First-principles data

| formula | space group | theory | mixing energy relative to SnGeS2Se2 and SnSiS2Se2 in the Cm structure [meV per atom] |
|---|---|---|---|
| Sn2SiGeS4Se4 | P1, No. 1 | rev-vdW-DF2 | -0.575 |